Computed values

Crystal, Case, Functional, Remark, Result
InGaZnO4 quenched into the amorphous state at 3 K ps⁻¹, "O atom (bonded to 1 In, 1 Ga and 1 Zn; 2.59 Å from the defect) at interstitial H (charge -1; as a hydroxyl; nearest metals Ga at 2.4 Å, In at 2.5 Å, Zn at 2.6 Å, In at 2.6 Å and Ga at 3.5 Å)", r2SCAN meta-GGA, "not checked against measurements; a learned potential made the glass; metals trap two of the electrons, and in HSE06 such forms are almost never as stable as charge +1; includes a lasting rearrangement of the glass; without the cell's charged background, about 0.2 eV higher per unit of positive charge; with the core hole its sign may differ", initial-state O 1s binding-energy shift (relative to its element's mean in the defect-free film) -0.16 eV; initial-state O 1s binding-energy shift (relative to the same atom without the defect) 0.27 eV
a-SiO2 surface with OH coverage of 4.1 nm⁻², "etch step (*O)SiF3 + PF5(g) → *OPF4 + SiF4(g) (PF5 breaking the last Si-O back bond; once the site has reacted with 2 HF), four-coordinate Si site, Si-F = 1.56/1.57/1.57 Å and Si-O = 1.60 Å in the initial state, 1.60 Å bond dissociates, 1.45 nm² periodic cell", transition-state theory on RPBE//r2SCAN+rVV10, "r2SCAN+rVV10 missed its lab check on barriers; one patch of a glass that a learned potential made; one site of one small amorphous model; the surface is metastable, as it has a lower form", "log10 of the rate of crossing the barrier in s⁻¹ (from the gas at 1 Torr, per free site, 25 °C) -37.4; log10 of the rate of crossing the barrier in s⁻¹ (from the gas at 1 Torr, per free site, 250 °C) -21.6; log10 of the rate of crossing the barrier in s⁻¹ (from the gas at 1 Torr, per free site, 600 °C) -13.0"
C2H6_ad → 2 CH3_ad on Ru(10-15), -, RPBE//rev-vdW-DF2, -, energy of the transition state relative to the gas-phase reactant 1.81 eV
"Si(110), with one H on each top Si atom", "reaction Si2H6 → SiH2(SiH3)* + H* (opening one of the surface's Si-Si bonds), 1.25 nm² cell, gas at 10 Pa", transition-state theory on r2SCAN+rVV10, this method missed its lab check on sticking probabilities; with estimated vibrations, log10 of the prefactor of the reaction from the adsorbed state in s⁻¹ (250 °C) 11.7; log10 of the rate constant of the reaction from the adsorbed state in s⁻¹ (250 °C) -11.8
"m-HfO2 (-101) slab in vacuum (P21/c, 8 cation layers)", top and bottom surfaces each with 1 × (3 O exchanged for 2 N) per 35 Å² cell, r2SCAN+rVV10, not checked against measurements; the k-mesh can miss a band edge, "electron affinity (from the bulk band edge, mean of both faces) 2.46 eV"